Computed values

Calculations on V_In× (next to 1 Au, 1 Cu and 6 Sn) in AuCuInSn3 (P3m1, trigonal) (36-atom supercell, referenced to the pure elements) with r2SCAN+SOC (remark: doubtful: it includes the strain energy of another functional's geometry) yield a formation enthalpy of 0.28 eV.
Calculations on Cl_S in CMoS (Cmc21, orthorhombic) (1 out of 12) with DFT-PBEsol yield a substitutional energy of 2.31 eV.
Calculations on Ru_Rh (site 1 of 2) in As2RhSi3 (P1, triclinic) (1 out of 6) with DFT-r2SCAN yield a unit-cell edge length a of 5.202 Å, a cell parameter along the b axis of 5.714 Å, a cell length c of 7.783 Å, an avg. dopant–NN distance (6 neighbors) of 2.432 Å and a ΔV_atom/V_atom of -0.029 %.
Calculations on Ru_Fe in Co3Fe2Ni3 (P-1, triclinic) (1 out of 8) with DFT-PBEsol yield a substitutional energy of 0.46 eV.
Calculations on Al2AsBP2 (P3m1, trigonal) with DFT-PBEsol yield a frequency of the lowest Γ-point optical mode (negative values denote imaginary frequencies) of 86.32 cm⁻¹.
Calculations on the La2Se3 (0001) surface (R-3c, rhombohedral) (9.8 Å thick) with DFT-PBEsol yield a specific surface energy of 0.26 J/m^2.
Calculations on a (10-10)-oriented film of MnSn2Y6 (roughly 14 angstroms thick, using the ordered phase's crystallographic axes) with DFT-r2SCAN yield a magnetic moment of 0.02 μ_B/atom.
Calculations on Ir substituting for Si in TaSi2 (P3212) (1 in 18) with DFT-r2SCAN yield a unit-cell edge length a of 4.781 Å, a cell length c of 6.618 Å, an avg. dopant–NN distance (14 neighbors) of 2.844 Å and a ΔV_atom/V_atom of 1.110 %.
With DFT-r2SCAN, we obtain for BrClH2Yb2 (P4mm, tetragonal) a Debye temperature from elastic constants of 218.4 K.
With DFT-r2SCAN, we obtain for Ba2HfS2Se2 (I4/mmm, tetragonal) (remark: doubtful) an orientationally averaged effective hole mass (harmonic average) of 0.636 m_e.
Calculations on the CHf6N5 (100) surface (C2/m, monoclinic) (13.5 Å thick) with DFT-r2SCAN yield a work function Φ of 1.99 eV.
Calculations on Ag2AuC3Ni9 (P-3m1, trigonal) with DFT-r2SCAN (remark: doubtful) yield a ΔH_f of 0.10 eV per atom.
With DFT-PBEsol, we obtain for K2MnSe2 (Ibam, orthorhombic) (remark: not the ground state) a largest atomic spin magnetic moment of 4.219 μ_B.
With DFT-PBEsol, we obtain for C7Mo2Ti5 (R-3m, rhombohedral) a C33 of 517.2 GPa, a C44 of 189.0 GPa and a Poisson's ratio (Hill) of 0.236.
With r2SCAN+rVV10, we obtain for In3GaSe4 (Cm) (remark: doubtful: it includes the strain energy of another functional's geometry) a ΔH_f of -0.64 eV per atom.
With GW (G0W0@r2SCAN), we obtain for B2CaGeO6 (R-3, rhombohedral) a calculated max. energy gap near E_F of 7.763 eV and a calculated gap between the highest occupied and lowest unoccupied levels of 7.763 eV.
With r2SCAN+SOC, we obtain for the RhTi3 (001) surface (Cmcm, orthorhombic) (8.8 Å thick) a work function Φ of 4.27 eV.
With DFT-HSE06, we obtain for N_O in C4CoCsO4 (I-4, tetragonal) (1 out of 16) a calculated gap between the highest occupied and lowest unoccupied levels of 2.603 eV, a net spin magnetization integrated over the cell of 1 μ_B and a largest atomic spin magnetic moment of 0.893 μ_B.
Calculations on CuPd2Sc3 (P4/mmm, tetragonal) with SevenNet-l3i5 (machine-learned potential) yield a ΔH_f of -0.71 eV per atom.
With r2SCAN+SOC, we obtain for the Nb3Si2 (100) surface (P4/mbm, tetragonal) (6.7 Å thick) a calculated band gap of 0.00 eV.
With DFT-PBEsol, we obtain for Mn2Co3Ge (Cmmm) a calculated band gap of 0.00 eV.
With EV93, we obtain for Ir_Ti in half-Heusler GePtTi (1 out of 8) a calculated gap between the highest occupied and lowest unoccupied levels of 0.000 eV.
Calculations on the CaCd2Cu9 (100) surface (P4/mbm, tetragonal) (12.4 Å thick) with DFT (LDA) yield a work function Φ of 4.45 eV.
Calculations on Hf_Bi (3-fold site) in Bi2CaO6Ti (R3, rhombohedral) (1 out of 6) with PET-OMat-S+D3(BJ) (machine-learned potential) yield a substitutional energy of -5.14 eV.